Simulation summary

r²SCAN+rVV10 gives orthorhombic indium gallium aluminum antimonide InGaAlSb3 in Imm2 a rms displacement along one axis at 298 K (In) of 0.119 Å, a rms displacement along one axis at 298 K (Ga) of 0.112 Å, a rms displacement along one axis at 298 K (Al) of 0.110 Å and a rms displacement along one axis at 298 K (Sb) of 0.105 Å.
r2SCAN gives trigonal Ca2(CN2)F2 in P-3m1 a rms displacement along one axis at 298 K (Ca) of 0.089 Å, a rms displacement along one axis at 298 K (C) of 0.090 Å, a rms displacement along one axis at 298 K (N) of 0.105 Å and a rms displacement along one axis at 298 K (F) of 0.100 Å.
r²SCAN+U gives La2NiSnO6 in P21/c a rms displacement along one axis at 298 K (La) of 0.073 Å, a rms displacement along one axis at 298 K (Ni) of 0.066 Å, a rms displacement along one axis at 298 K (Sn) of 0.058 Å and a rms displacement along one axis at 298 K (O) of 0.085 Å.
r2SCAN predicts that orthorhombic Ta-Rh compound TaRh2 in Pnma has a rms displacement along one axis at 298 K (Ta) of 0.063 Å and a rms displacement along one axis at 298 K (Rh) of 0.068 Å.
r2SCAN gives rhombohedral MgSiF6 (magnesium fluorosilicate) in R-3 a rms displacement along one axis at 298 K (Mg) of 0.079 Å, a rms displacement along one axis at 298 K (Si) of 0.071 Å and a rms displacement along one axis at 298 K (F) of 0.102 Å.
r2SCAN gives cubic yttrium palladium sulfide YPd3S4 in Pm-3n a rms displacement along one axis at 298 K (Y) of 0.110 Å, a rms displacement along one axis at 298 K (Pd) of 0.095 Å and a rms displacement along one axis at 298 K (S) of 0.091 Å.
r²SCAN+U predicts that rhombohedral nickel platinum oxide NiPtO3 in R-3 has a rms displacement along one axis at 298 K (Ni) of 0.064 Å, a rms displacement along one axis at 298 K (Pt) of 0.049 Å and a rms displacement along one axis at 298 K (O) of 0.068 Å.
r2SCAN predicts that hexagonal niobium nitride Nb5N6 in P63/mcm has a rms displacement along one axis at 298 K (Nb) of 0.053 Å and a rms displacement along one axis at 298 K (N) of 0.060 Å.